Calculated properties

1. TaVIr6Al4 [I4/mmm], +2.4% uniaxial strain along [001], other dimensions held: LDA DOS within ~0.4 eV of E_F 0.392 states/eV per atom
2. N2 Si1 Ti3 [#194], using the Ti₃GeN₂ cell parameters: MS-PBEl DOS within ~0.4 eV of E_F 0.399 states/eV per atom
3. Cr1 V5 [#65]: LDA DOS within ~0.4 eV of E_F 1.397 states/eV per atom
4. Cr1 Ge4 V3 Zr4 [#12], external pressure of 5 GPa: r²SCAN DOS within ~0.4 eV of E_F 0.456 states/eV per atom
5. Zr3C [C2/m]: PBEsol DOS within ~0.4 eV of E_F 0.857 states/eV per atom
6. S3 Se3 Te2 Ti4 [#156]: HISS DOS within ~0.4 eV of E_F 0.290 states/eV per atom
7. HfIr3 [Pm-3m]: HSE06 DOS within ~0.4 eV of E_F 0.509 states/eV per atom
8. B8 Ba1 Ca1 Nb2 [#71]: AM05 DOS within ~0.4 eV of E_F 0.271 states/eV per atom
9. As3 Cu1 Pb2 [#9]: SG4 DOS within ~0.4 eV of E_F 0.260 states/eV per atom
10. Mg3CdIn2Bi2 [Fmmm]: r²SCAN DOS within ~0.4 eV of E_F 0.349 states/eV per atom, maximum phonon frequency at Γ (simulation cell) 189.0 cm^-1, excess enthalpy over a mechanical mixture of P4/mmm Mg₂InBi and P4/mmm Cd₂InBi -4.169 meV per atom
11. Ag1 Au3 Sc2 [#99]: r²SCAN DOS within ~0.4 eV of E_F 0.335 states/eV per atom
12. Ru1 Zr1 [#166]: r²SCAN DOS within ~0.4 eV of E_F 0.310 states/eV per atom, G_VRH 89.67 GPa, modulus of elasticity (Hill average) 233.0 GPa, c11 306.5 GPa, c12 126.6 GPa, c13 147.1 GPa
13. YAgCuIn [Imm2]: LDA DOS within ~0.4 eV of E_F 0.378 states/eV per atom
14. Ga1 N1 V2 Zr1 [#63]: HSE06 DOS within ~0.4 eV of E_F 0.391 states/eV per atom, maximum phonon frequency at Γ (simulation cell) 595.8 cm^-1, excess enthalpy over a mechanical mixture of Cmcm Zr₃GaN and Cmcm V₃GaN 90.97 meV per atom
15. In5 Mg3 Ni4 [#215]: r²SCAN+rVV10 DOS within ~0.4 eV of E_F 0.503 states/eV per atom
16. Sn3SiCGe3 [Amm2]: PBEsol DOS within ~0.4 eV of E_F 0.236 states/eV per atom, G_VRH 27.19 GPa, modulus of elasticity (Hill average) 71.29 GPa, maximum phonon frequency at Γ (simulation cell) 488.3 cm^-1, ν_H 0.311, empirical Vickers hardness estimate 4.105 GPa
17. Au2 Ga2 Sc1 Y1 [#12]: BLYP DOS within ~0.4 eV of E_F 0.520 states/eV per atom
18. Y3PdLi2 [P4/mmm]: r²SCAN DOS within ~0.4 eV of E_F 0.884 states/eV per atom, maximum phonon frequency at Γ (simulation cell) 339.9 cm^-1
19. Ga3Te2 [C2/m]: PBEsol DOS within ~0.4 eV of E_F 0.319 states/eV per atom, maximum phonon frequency at Γ (simulation cell) 143.9 cm^-1
20. Ta2Se [P4/nmm]: BEEF-vdW DOS within ~0.4 eV of E_F 0.591 states/eV per atom
21. Ag2 As4 Ba1 [#70]: PBEsol DOS within ~0.4 eV of E_F 0.109 states/eV per atom
22. VRhZn [P4/nmm]: WC DOS within ~0.4 eV of E_F 0.696 states/eV per atom
23. C1 N2 Nb3 [#38]: PBEsol DOS within ~0.4 eV of E_F 0.283 states/eV per atom
24. MnW2Co3Pt3Ni3 [P-1]: HSE06 DOS within ~0.4 eV of E_F 0.439 states/eV per atom, spin polarization near the Fermi level 30.62 %, largest local magnetic moment (spin contribution) 4.191 Bohr magnetons